First-principles data

crystal & space group & case & functional & remark & result \\
\hline
Sc3Ag2Hg & P4/mmm & - & HSE06 & - & frequency of the lowest Γ-point optical mode (negative values denote imaginary frequencies) 64.29 cm-1 \\
Al2 Hg1 Po4 & I$\bar{4}$ & +3% biaxial strain parallel to (001) & PBEsol+D3(BJ) & - & calculated band gap 0.35 eV \\
Ca2 In1 & P$\bar{6}$2m & - & r²SCAN & - & lattice parameter along the a axis 9.061 angstrom; c 4.177 angstrom; mass density 3.271 g cm⁻³; average nearest-neighbour interatomic distance 3.325 angstrom; shortest In nearest-neighbor distance 3.195 angstrom \\
Ag1 Cu1 F6 & P312 & +3.6% [1$\bar{1}$00]/[0001] shear strain & PET-MAD-S 1.6 (machine-learned potential) & - & E(ε) − E(0) 0.942 meV atom⁻¹; τ$_{shear}$ 0.778 GPa \\
Cd1 Cr1 Pt2 & P4/mmm & - & r²SCAN & - & formation enthalpy -0.40 eV per atom \\
Al1 As1 In1 Sb1 & Pmmn & - & PBEsol & - & lattice parameter along the a axis 5.031 angstrom; b-axis lattice constant 5.624 angstrom; c 6.285 angstrom; mass density 6.322 g cm⁻³; average nearest-neighbour interatomic distance 2.820 angstrom \\
Hf5 N8 Sc2 Zr1 & I4/mmm & - & LDA & - & N(E) within ~0.4 eV of E$_F$ 0.287 states/eV per atom \\
B2 O1 Ti3 & C2/m & - & PBEsol & - & formation enthalpy -1.29 eV per atom \\
Hf1 Pt1 Se2 Te2 & P3m1 & - & HSE06+D3(BJ) & doubtful: it includes the strain energy of another functional's geometry & formation enthalpy -0.82 eV per atom \\
In1 Ni2 U1 & Fm$\bar{3}$m & (001) plane strained biaxially by +3.6%, remaining dimensions unchanged & SevenNet-l3i5 (machine-learned potential) & without LO-TO splitting & highest optical phonon frequency at Γ 138 cm-1 \\
As1 In8 P7 & Fmm2 & - & HSE06 & - & calculated band gap 1.24 eV \\
Co1 Cu4 S7 Si2 & C2 & - & r²SCAN & not the ground state & hole eff. mass (directional harmonic avg.) 0.614 m0; largest on-site spin moment 2.307 μ_B \\
Co1 Ge2 & C2/m & +2% biaxial strain parallel to (001) & BEEF-vdW & - & N(E) within ~0.2 eV of E$_F$ 0.541 states/eV per atom \\
Rb1 S2 Sc1 & P6$_3$/mmc & at the lattice parameters of CsScS$_2$ & PBEsol & - & electron effective mass 0.68 m0 \\
Bi2 Mg1 O6 & P$\bar{4}$2$_1$m & - & SCAN & doubtful: it includes the strain energy of another functional's geometry & formation enthalpy -1.24 eV per atom \\
NiS2 & R-3m & - & HSE06+D3(BJ) & doubtful: it relaxed to a cell whose proportions differ from the given one's by over 8% & calculated min. direct gap 1.047 eV \\